Computed values

According to a mean-field microkinetic model on optB88-vdW//rev-vdW-DF2 (worse than guessing on published processes), N2H4-based thermal ALD of ruthenium from [Ru(η⁶-p-cymene)(η⁴-1,3-cyclohexadiene)] on Ru(0001) (doses: 10 Pa for 2 s then 100 Pa for 10 s, with 5 s purges, chd: 1,3-cyclohexadiene, cymene: p-cymene) (remark: this model missed its lab check; the model has no sink for the precursor's carbon, so any that stays limits growth; self-limited growth) has a net Ru growth per cycle (400 °C) of 1.3 atoms/nm².
According to a mean-field microkinetic model on rev-vdW-DF2 (worse than guessing on published processes), thermal ALD of RuSi on Ru/Si-terminated CsCl-type RuSi(110) from Ru(tmm)(CO)3, then SiH2Cl2 (doses: 10 Pa for 2 s then 100 Pa for 10 s, with 5 s purges, tmm: trimethylenemethane) (remark: this model missed its lab check; the model has no sink for the precursor's carbon, so any that stays limits growth; some by-products' volatility is assumed; no growth of RuSi; that may be false, as this functional puts deposition too far uphill) has a net Ru growth per cycle (100 °C) of 0.00 atoms/nm², a net Si growth per cycle (100 °C) of 0.00 atoms/nm², a net Ru growth per cycle (200 °C) of 0.00 atoms/nm², a net Si growth per cycle (200 °C) of 0.0060 atoms/nm², a net Ru growth per cycle (300 °C) of 0.020 atoms/nm² and a net Si growth per cycle (300 °C) of 0.030 atoms/nm².